Crystal; Symmetry; Case; Method; Remark; Result
C2H2N2S2; #61; under 4.5 GPa; DFT-LDA; doubtful: the cells may differ in a second way, such as a distortion that only some of them made, so their differences needn't come from the stated change; theoretical smallest direct gap 2.550 eV
Pb6SSeTe4; #8; -3% (100) biaxial strain; MACE-MPA-0 (machine-learned potential); -; atomic volume 32 Å^3/atom
Ge2H7NS; #9; -; r2SCAN+rVV10; -; theoretical band gap E_g 3.2 eV
SnMgCl6; #148; -; HSE06 hybrid DFT; -; atomic volume 24 Å^3/atom
Ga2In2STe3; #156; -; MN12-SX; -; theoretical band gap E_g 0.8 eV
Hf5Zn2Al; I4/mmm; -; PET-MAD-S 1.6 (machine-learned potential); -; lowest zone-centre optic mode frequency (negative when imaginary) 88.84 cm^-1
InNi3Ag; #2; -; GGA-PBEsol; -; theoretical band gap E_g 0.0 eV
BiLa2As; #123; under 2 GPa; HSEsol; -; density of states N(E) averaged over approximately E_F ± 0.2 eV 0.061 states/eV per atom